Calculated properties

Experimentally, Sb (rhombohedral, R-3m) has a work function of 4.55 eV. DFT-PBEsol predicts that the (0001) surface of rhombohedral Sb in R-3m (14.7 Å film) has a work function of 4.33 eV.
DFT-PBEsol predicts that the (110) face of lanthanum antimonide LaSb<sub>2</sub> in #64 (film thickness 6.6 Å) has a work function of 3.77 eV.
DFT-PBEsol predicts that the (001) face of hafnium titanium nitride Hf<sub>2</sub>TiN<sub>3</sub> in #71 (film thickness 14.0 Å) has a work function of 3.54 eV.
rev-vdW-DF2 gives a 2D slab of bismuth vanadium carbide BiVC<sub>2</sub> in #156 (thickness of 2 layers) (remark: doubtful) a work function of 4.59 eV.
DFT-PBE gives a (001)-cut slab of nickel sulfide NiS (thickness ≈ 14 Å, Te substituted for the outermost S) a work function of 4.04 eV.
DFT (LDA) predicts that ScCu<sub>2</sub>N<sub>2</sub>I(11-20) in #187 (film thickness 4.8 Å) has a work function of 4.95 eV.
PBE+D3 gives an As<sub>Te</sub> center in a sheet of Sb<sub>2</sub>Se<sub>2</sub>Te (25% As-doped) a work function of 5.41 eV.
DFT-PBE gives Si<sub>2</sub>CGe(11-20) in #156 (film thickness 3.4 Å) a work function of 4.39 eV.
In the lab, ZrB2 (P6/mmm) shows a work function of 3.7 eV (probably effective work function, thermionic emission). r²SCAN+rVV10 gives AlB2-type ZrB<sub>2</sub>(11-20) in #191 (film thickness 7.9 Å) a work function of 4.04 eV.
PW91 predicts that Sn<sub>3</sub>SiGeC<sub>3</sub>(11-20) in #160 (film thickness 3.6 Å) has a work function of 4.35 eV.
DFT-PBE gives the (010) surface of Nb2VSn in Ama2 (7.3 Å film) a work function of 4.44 eV.
In experiments on Cd (hcp, P63/mmc), the work function is 4.08 eV. DFT-PBE predicts that the (0001) surface of hcp Cd in P63/mmc (15.9 Å film) (remark: doubtful: the k-mesh, or the interpolation on it, may be too coarse) has a work function of 3.81 eV.
DFT-PBEsol predicts that the (100) surface of Ag2CuSb in Pmn21 (9.2 Å film) has a work function of 4.37 eV.
optB86b-vdW gives the (001) face of ruthenium nickel germanide RuNiGe<sub>2</sub> in #4 (film thickness 14.2 Å) a work function of 4.66 eV.
DFT-PBE gives the (001) surface of η-AuSn4 in Ccce (13.3 Å film) a work function of 4.23 eV.
rev-vdW-DF2 predicts that the (11-20) face of aluminum boride AlB<sub>2</sub> in #191 (film thickness 9.0 Å) has a work function of 4.97 eV.
DFT-PBE predicts that ordered W<sub>0.5</sub>Mo<sub>0.5</sub>(010) in #65 (film thickness 9.0 Å) has a work function of 4.76 eV.
DFT-PBE gives a (010)-cut slab of hafnium tungsten oxide HfWO<sub>4</sub> (t<sub>film</sub> ≈ 10 Å, surface ∥ parent {110}_tet, S replacing the outermost O) a work function of 4.27 eV.
DFT-PBE gives Ga<sub>2</sub>AlNAs<sub>2</sub>(010) in #44 (film thickness 5.7 Å) a work function of 4.48 eV.
DFT-PBE predicts that a (001)-cut slab of indium telluride InTe (thickness ≈ 9 Å, Zn substituted for the outermost In) has a work function of 4.39 eV.
DFT-PBE gives the (111) surface of L12 PdCu3 in Pm-3m (6.3 Å film) a work function of 4.94 eV.
PBE+D3(BJ) gives a 2D slab of VOClBr in #44 (thickness 1 layer) (remark: doubtful) a work function of 5.93 eV.
DFT-PBEsol gives the (001) surface of Sr2CuO4 in I4/mmm (12.2 Å film) a work function of 3.81 eV.
DFT-PBEsol predicts that a (111)-cut slab of ordered Mg<sub>0.25</sub>Cd<sub>0.75</sub> (thickness ≈ 10 Å, In substituted for the outermost Cd) (remark: doubtful) has a work function of 3.92 eV.
DFT-PBEsol gives the (010) face of hafnium molybdenum arsenide HfMoAs<sub>4</sub> in #8 (film thickness 8.4 Å) a work function of 4.50 eV.
PBE+D3(BJ) predicts that Al<sub>2</sub>CTe(11-20) in #160 (film thickness 16.3 Å) has a work function of 4.42 eV.
DFT-r2SCAN predicts that ordered NiGe<sub>0.5</sub>Si<sub>0.5</sub>(100) in #4 (film thickness 9.2 Å) has a work function of 4.71 eV.
DFT-r2SCAN predicts that the (11-20) surface of TiTaC in P3m1 (9.2 Å film) has a work function of 3.37 eV.
DFT-r2SCAN gives intermetallic Ag<sub>2</sub>PdSn(11-20) in #156 (film thickness 6.1 Å) a work function of 4.27 eV.
PBE+D3(BJ) predicts that a 2D slab of ordered WSe<sub>0.25</sub>Te<sub>1.75</sub> in #6 (thickness 1 layer) has a work function of 4.32 eV.
DFT (LDA) predicts that the (110) surface of PtNi3 in C2/m (8.8 Å film) has a work function of 5.10 eV.
DFT-PBE predicts that the (110) face of platinum nickel silicide PtNiSi<sub>2</sub> in #99 (film thickness 4.6 Å) has a work function of 4.96 eV.